Calculations on YbPu(BO3)2 (R-3) with DFT (r2SCAN) yield a formation energy of -3.1 eV per atom. With r²SCAN+SOC, we obtain for LaAlGeO5 (C2/c) a spin splitting ΔEVB of 0.00 meV, a VB spin-splitting coefficient α of 0.00 eV Å, a spin splitting of the conduction band of 0.00 meV and a SOC-induced spin-splitting parameter α (conduction band) of 0.00 eV Å.